Computed values

HSE06 on r2SCAN geometries gives an O atom (bonded to 1 In and 3 Ga; 3.43 Å from the defect) at an O vacancy (charge +2; the missing O was bonded to 2 In and 1 Ga; nearest metals Ga at 2.1 Å, In at 2.2 Å, In at 2.4 Å, Ga at 2.9 Å and Ga at 3.4 Å) in amorphous In-Ga oxide (In:Ga = 1:2) (remark: such values missed their lab check; a learned potential made the glass; the sign means little, as η is near 1) a quadrupole coupling C_Q of ¹⁷O of -2.33 MHz.

LAK on r2SCAN geometries predicts that an O atom (of a hydroxyl; neighbours Zn at 1.98 Å (which has 3 O), Zn at 2.00 Å (4 O); H at 0.977 Å; 0.98 Å from the defect) at interstitial H (charge -1; as a hydroxyl; nearest metals Zn at 2.2 Å, Zn at 2.5 Å, Ga at 2.5 Å, Ga at 2.7 Å and Ga at 2.7 Å) in amorphous Ga-Zn oxide (Ga:Zn = 2:1) (remark: such values missed their lab check; a learned potential made the glass; the structure isn't a minimum in HSE06; metals trap two of the electrons; includes a lasting rearrangement of the glass) has a quadrupole coupling C_Q of ¹⁷O of -6.37 MHz and a field-gradient asymmetry η of 0.51.